Computed values

an unsupported (111) nanosheet comprising 6 cationic layers of orthorhombic Pca21-ZrO2 (polar axis c, 1 OH⁻ on the positive face and 1 H⁺ on the negative face, with 2 Al for Zr and 1 O vacancy per 46 Å² cell, dopants in the outermost cation layer at the positive face) was studied in PBEsol on r²SCAN+rVV10 geometries (remark: not checked against measurements; includes a lasting rearrangement of the host), where its solution energy relative to corundum and monoclinic ZrO2 equals 0.459 eV per Al.
Within r²SCAN+rVV10 on rev-vdW-DF2 geometries, an ordered monolayer of the alkene C10H20 (C-H* + R-CH=CH2 → C-CH2CH2R*, R = octyl) on diamond(111), with one H on each top C atom (remark: this kind of calculation missed its lab check) is found to have a molecular areal density of lowest energy per molecule (candidates 3.65, 4.56 and 5.21) of 4.56 molecules/nm².
the gas-phase dissociative electron attachment e⁻ + ZrF4(PH3) → ZrF3(PH3)⁻ (as loosely held pieces) + F was studied in PBE0-D3(BJ)//ωB97X-D3(BJ) (remark: not checked against measurements), where its thermochemical reaction threshold ΔE(0 K) equals 5.93 eV.
Within rev-vdW-DF2, the reaction HF* → F* + H* on Ir(100) is found to have a fluorine-hydrogen distance in the activated complex (bond being broken) of 1.29 Å, an absolute value of the transition-state imaginary frequency, frozen slab of 993 cm⁻¹, a q_Bader(ads) at the TS of -0.27 e and a zero-point energy contribution to the forward activation barrier of -0.11 eV.
A defect pair of substitutional C on the N site and substitutional C on the B site in h-BN (P6_3/mmc) (at the measured lattice, charge +1, spin 1/2, about C2v symmetry, nucleus: B with 3 N at 1.43 to 1.48 Å, 3.78 Å from the atom with the most spin, mean of 2 alike) was studied in PBEsol on HSE06 geometries, where its ¹¹B Fermi contact term A_iso equals -2.76 MHz, its ¹¹B anisotropic hyperfine constant b (A∥ = a + 2b) equals 0.46 MHz, its ¹¹B nuclear quadrupole coupling eQV_zz/h equals 3.35 MHz and its N↑ − N↓ in the atom's Voronoi cell equals 0.000 electrons.
the aqueous equilibrium [WO2(C2H3O2)(OH)(H2O)2] ⇌ [WO2(C2H3O2)(OH)2(H2O)]⁻ + H⁺ (ligand, in any protonation state: acetate) was studied in ωB97M-V/SMD//B3LYP-D4 with 12 explicit outer waters (remark: this method missed its lab check; the method's mean absolute error on like measurements is 1.6 log units), where its negative base-10 logarithm of the acid dissociation constant at 25 °C equals 3.4 and its standard Gibbs free energy of reaction at 25 °C equals 19.4 kJ mol⁻¹.
Within r²SCAN+rVV10, the ligand transfer O* + Htfac → O-H* + tfac* (tfac = trifluoroacetylacetonate), which hands tfac to a top Ga atom (originally bonded to 3 O) on bare (010) face of beta-phase Ga2O3 (A = 1.37 nm² per surface cell) (remark: the surface is metastable, as it has a lower form) is found to have an equilibrium length of the newly formed O-Ga bond in the optimized product structure of 1.87 Å and an equilibrium length of the newly formed H-O bond in the optimized product structure of 0.97 Å.
Within transition-state theory with Eckart tunneling on ωB97M-V//ωB97X-D3(BJ), the vapor-phase conversion of Ni(PF3)3 into Ni(C2H5)I(PF3)3 via CH3CH2I oxidative addition (remark: this method missed its lab check on rates; may be far slower at low pressure; backside and radical paths weren't searched) is found to have a log₁₀ of the rate coefficient in cm³ molecule⁻¹ s⁻¹ at 100 °C in the high-pressure limit of -24.6, a log₁₀ of the rate coefficient in cm³ molecule⁻¹ s⁻¹ at 200 °C in the high-pressure limit of -22.7, a log₁₀ of the rate coefficient in cm³ molecule⁻¹ s⁻¹ at 300 °C in the high-pressure limit of -21.4 and a log₁₀ of the rate coefficient in cm³ molecule⁻¹ s⁻¹ at 400 °C in the high-pressure limit of -20.5.
A defect pair of substitutional O on the As site and substitutional Be on the Ga site in gallium arsenide GaAs (C3v-symmetric defect, net charge 0) was studied in HSE06 at r²SCAN's lattice, where its average O–Ga bond length (3 bonds of the defect O, 64-site supercell, single k-point) equals 2.012 Å and its average Be–As bond length (3 bonds of the defect Be, 64-site supercell, single k-point) equals 2.208 Å.
One impact of a neutral 5 eV H atom on monolayer of WSe2 (incident along the normal, aimed at a point 0.1 Å from the highest W atom, on a line that passes 1.84 Å from Se at the top and 1.87 Å from Se at the top, slab at 0 K, depths below the host's highest atom, negative above it) was studied in r²SCAN molecular dynamics (remark: one trajectory, not a mean), where its slab kinetic energy at 63.8 fs equals 0.08 eV.
Within binary-encounter-Bethe (BEB) theory on G0W0 levels//ωB97X-D3(BJ), gaseous P(OMe) (name: methoxophosphorus) (remark: not checked against measurements) is found to have an electron-impact ionisation rate coefficient for Maxwellian electrons at kT = 2 eV of 3.8e-16 m³/s, an electron-impact ionisation rate coefficient for Maxwellian electrons at kT = 3 eV of 2.4e-15 m³/s, an electron-impact ionisation rate coefficient for Maxwellian electrons at kT = 5 eV of 1.3e-14 m³/s and an electron-impact ionisation rate coefficient for Maxwellian electrons at kT = 10 eV of 6.2e-14 m³/s.
The reaction AsH2C(CH3)3(g) → AsHC(CH3)3* + H* (dissociative adsorption) at the two atoms of one dimer (bare As and bare As) on AlAs (001) (clean, c(4x4) beta reconstruction) (central member of a block of dimers, supercell area 1.28 nm²) was studied in r²SCAN+rVV10, where its TS distance between the two As atoms that become bonded equals 2.87 Å, its TS distance between the H and As atoms that become bonded equals 1.56 Å, its R(As-H) in the transition-state geometry, bond broken equals 2.33 Å and its lower bound on the imaginary frequency of the transition state equals 529 cm⁻¹.
Interstitial H in Bi3SbTe6 (R-3m) (an ordered alloy) was studied in r²SCAN+rVV10, where its closest hydrogen–tellurium distance, charge state +1 equals 1.77 Å and its closest hydrogen–antimony distance, charge state -1 equals 1.74 Å.
Within DD-RSH-CAM + a hydrogenic model with r²SCAN's band mass, the Li interstitial in magnesium zinc oxide MgZnO2 (Pmc2_1) (alloy with an ordered atomic arrangement) (remark: a lower state may be missing; the host's gap may be too wide; this method missed its lab check) is found to have an E(0/+) - E_VBM of 5.65 eV and an E_CBM - E(0/+) of 0.08 eV.
The open step edge parallel to [11-2] between (111) terraces of Pt (Fm-3m) (no reconstruction, monolayer-high) was studied in PBEsol (remark: the same calculation in r2SCAN+rVV10 missed its lab check), where its step-edge energy per unit length normalised by that of the close-packed B-type edge (triangular microfacet) equals 1.46 and its line energy of an isolated step (extrapolated from terraces 5.5 to 13.8 Å wide) equals 141.8 meV/Å.
Within HSE06 on r²SCAN geometries, a Zn atom (bonded to 4 O; 3.31 Å from the defect) at interstitial H (charge +1; as a hydroxyl; nearest metals Zn at 2.5 Å, Ga at 2.5 Å, Zn at 2.5 Å, In at 2.7 Å and In at 2.7 Å) in amorphous phase of In-Ga-Zn-O with 2:1:2 cation stoichiometry (remark: such values missed their lab check; a learned potential made the glass; includes a lasting rearrangement of the glass) is found to have a C_Q(⁶⁷Zn) of 22.7 MHz.